First-principles data

AcAl₂CrO₆ (C2/c) / r2SCAN+U / effective electron mass at 4° to the a direction: 2.2 m0 / effective electron mass in the b direction: 2.6 m0 / effective electron mass at 4° to the ab-plane normal: 5.6 m0
HfPdPt (I4mm) / r2SCAN / mean imaginary part of the interband dielectric function from 800 to 2500 nm: 25
As₆Pt₄Sr (C2/c) / r2SCAN shifted to the HSE06 gap / refractive index n (λ → ∞): 4.41 / high-frequency dielectric constant: 19.4 / real refractive index (589 nm): 4.91 / static electronic birefringence: 0.209 / optical birefringence at 589 nm: 0.366 / absorption threshold for vertical transitions at α = 1 μm⁻¹: 0.75 eV
AlMnMoRu (F-43m) / r2SCAN / Mo 4d partial density of states at the Fermi level per eV per Mo atom: 0.70 / Mn 3d partial density of states at the Fermi level per eV per Mn atom: 0.61 / Ru 4d partial density of states at the Fermi level per eV per Ru atom: 0.56 / Al 3p partial density of states at the Fermi level per eV per Al atom: 0.18
C₅H₆O₂S₃Se (P2₁/c) / r2SCAN+rVV10 / mean Bader effective charge Q_B of C: -0.22 e / mean Bader effective charge Q_B of H: 0.12 e / mean Bader effective charge Q_B of O: -1.37 e / mean Bader effective charge Q_B of Se: -0.01 e / mean Bader effective charge Q_B of S: 1.05 e
BrF₆Np₂ (C2/m) / r2SCAN+U / formation enthalpy: -3.68 eV per atom
NaBi2RhO6 (R3) / r2SCAN / first-neighbor distance r(Rh–O): 2.00 Å / first-neighbor distance r(Bi–O): 2.18 Å / first-neighbor distance r(Na–O): 2.25 Å
Cu₂S₃Sr₂ (C2/m) / HSE06 / computed minimum direct energy gap: 2.29 eV / computed E_g^SOC: 1.83 eV